Simulation summary

compound & system & functional & remark & core-level Ti 2p3/2 binding-energy shift (relative to the substrate's own line) [eV] \\
\hline
bare TiN(100) & surface Ti atom (bonded to 5 N, and to Cl of the adsorbate; 0.1 Å below the adsorbate-free surface's top heavy atom) beside intact adsorbed SiMe3Cl, coverage 0.86 per nm² & PBEsol ΔSCF on r2SCAN+rVV10 geometries & its lab check passed, but had no case like this; at best metastable, as a reacted form is lower & 0.07 \\
bare C54-TiSi2(001) & surface Ti atom (bonded to 8 Si, and to N of the adsorbate; 0.1 Å above the adsorbate-free surface's top heavy atom) beside intact adsorbed SiMe2(NMe2)2, coverage 0.64 per nm² & PBEsol ΔSCF on r2SCAN+rVV10 geometries & its lab check passed, but had no case like this; the thin slab distorts; the surface is metastable, as it has a lower form & 0.69 \\